Simulation summary

We ran r2SCAN on melt-quenched amorphous S-Sb-Te (24 at.% Sb and 18 at.% Te, balance S) (remark: a learned potential made the glass) and found that its low-frequency dielectric constant is 19.2. We ran r2SCAN+rVV10 on melt-quenched amorphous lanthanum lead tellurium oxide (La/(La+Pb+Te) = 0.29, Pb/(La+Pb+Te) = 0.14) (remark: a learned potential made the glass) and found that its ρ is 5.964 g/cc, its tensile modulus is 42.9 GPa, its avg. CN of cations is 5.07, its average bond length d_avg is 2.274 angstrom and its energy of formation from the elements is -1.92 eV per atom. We ran r2SCAN on melt-quenched amorphous boron silicon zirconium oxide (Si/(B+Si+Zr) = 0.42, Zr/(B+Si+Zr) = 0.14) (remark: a learned potential made the glass) and found that its low-frequency dielectric constant is 5.27. When amorphous Si51B22Ti14Mg13 oxide is calculated with r2SCAN with HSE06's shift (remark: a learned potential made the glass), the calculated Tauc bandgap E_g is 4.66 eV and the real part of the refractive index at 633 nm is 1.603. When melt-quenched amorphous gallium hafnium tin oxide (Hf/(Ga+Hf+Sn) = 0.29, Sn/(Ga+Hf+Sn) = 0.16) is calculated with r2SCAN+rVV10 (remark: a learned potential made the glass), the ρ is 6.792 g/cc, the tensile modulus is 126 GPa, the avg. CN of cations is 5.25, the average bond length d_avg is 1.996 angstrom and the energy of formation from the elements is -2.49 eV per atom. When amorphous Hf63Y27Si10 oxide is calculated with r2SCAN (remark: a learned potential made the glass), the low-frequency dielectric constant is 17.6. When melt-quenched amorphous Se-Si (42 at.% Si, balance Se) is calculated with r2SCAN+rVV10 (remark: a learned potential made the glass), the ρ is 3.137 g/cc, the tensile modulus is 18.7 GPa, the mean coordination is 2.85, the average bond length d_avg is 2.307 angstrom and the energy of formation from the elements is -0.328 eV per atom. When melt-quenched amorphous Te-Ag-Ga (23 at.% Ag and 9 at.% Ga, balance Te) is calculated with r2SCAN+rVV10 (remark: a learned potential made the glass), the ρ is 6.480 g/cc, the tensile modulus is 32.2 GPa, the mean coordination is 3.78, the average bond length d_avg is 2.826 angstrom and the energy of formation from the elements is -0.0392 eV per atom. We ran r2SCAN with HSE06's shift on amorphous Zr63Hf25Lu12 oxynitride with 50% N (remark: a learned potential made the glass) and found that its calculated Tauc bandgap E_g is 3.07 eV and its real part of the refractive index at 633 nm is 2.558. We ran r2SCAN on amorphous Al65Si16Hf10Zr9 oxide (remark: a learned potential made the glass) and found that its low-frequency dielectric constant is 9.60. When amorphous Ti65Nb35 oxide is calculated with r2SCAN (remark: a learned potential made the glass), the low-frequency dielectric constant is 29.7. When amorphous Si oxynitride with 63% N is calculated with r2SCAN (remark: a learned potential made the glass), the low-frequency dielectric constant is 7.21. We ran r2SCAN+rVV10 on melt-quenched amorphous titanium lanthanum tantalum oxide (La/(Ti+La+Ta) = 0.36, Ta/(Ti+La+Ta) = 0.05) (remark: a learned potential made the glass) and found that its ρ is 5.175 g/cc, its tensile modulus is 103 GPa, its avg. CN of cations is 6.35, its average bond length d_avg is 2.210 angstrom and its energy of formation from the elements is -3.52 eV per atom. We ran r2SCAN+rVV10 on amorphous Sn29In28Al25Zn18 oxide (remark: a learned potential made the glass) and found that its ρ is 5.808 g/cc, its tensile modulus is 121 GPa, its avg. CN of cations is 5.16, its average bond length d_avg is 2.024 angstrom and its energy of formation from the elements is -2.09 eV per atom. We ran r2SCAN+rVV10 on melt-quenched amorphous lanthanum silicon niobium oxide (Si/(La+Si+Nb) = 0.18, Nb/(La+Si+Nb) = 0.17) (remark: a learned potential made the glass) and found that its ρ is 5.487 g/cc, its tensile modulus is 81.3 GPa, its avg. CN of cations is 6.35, its average bond length d_avg is 2.325 angstrom and its energy of formation from the elements is -3.51 eV per atom. When amorphous Sb36As9Se55 is calculated with r2SCAN with HSE06's shift (remark: a learned potential made the glass; this method failed a lab check: Tauc gap, between like materials), the calculated Tauc bandgap E_g is 1.22 eV. When melt-quenched amorphous strontium aluminum silicon oxide (Al/(Sr+Al+Si) = 0.33, Si/(Sr+Al+Si) = 0.3) is calculated with r2SCAN (remark: a learned potential made the glass), the low-frequency dielectric constant is 8.47. We ran r2SCAN on melt-quenched amorphous Zr-Ti-Hf-O (cation ratio Zr:Ti:Hf = 42:30:28) (remark: a learned potential made the glass) and found that its low-frequency dielectric constant is 22.2. We ran r2SCAN with HSE06's shift on melt-quenched amorphous aluminum niobium oxide (Al0.83Nb0.17O1.67) (remark: a learned potential made the glass) and found that its calculated Tauc bandgap E_g is 4.73 eV and its real part of the refractive index at 633 nm is 1.819. When amorphous In71Sn18Al11 oxide is calculated with r2SCAN+rVV10 (remark: a learned potential made the glass), the ρ is 6.489 g/cc, the tensile modulus is 107 GPa, the avg. CN of cations is 5.57, the average bond length d_avg is 2.114 angstrom and the energy of formation from the elements is -1.92 eV per atom. When melt-quenched amorphous Se-As-Ge-Te (25 at.% As, 14 at.% Ge and 12.8 at.% Te, balance Se) is calculated with HSE06 (remark: a learned potential made the glass), the calculated bandgap energy with band tails omitted is 2.06 eV. When melt-quenched amorphous IGTO (Sn:In:Ga = 45:39:16) is calculated with r2SCAN (remark: a learned potential made the glass), the low-frequency dielectric constant is 14.3. We ran r2SCAN+rVV10 on melt-quenched amorphous SiAlON (38.1 at.% Si, 2 at.% Al, 20.9 at.% O and 38.9 at.% N) (remark: a learned potential made the glass) and found that its ρ is 2.871 g/cc, its tensile modulus is 190 GPa, its avg. CN of cations is 4.00, its average bond length d_avg is 1.717 angstrom and its energy of formation from the elements is -1.64 eV per atom. When amorphous As38Ge25Se37 is calculated with r2SCAN (remark: a learned potential made the glass), the low-frequency dielectric constant is 12.9.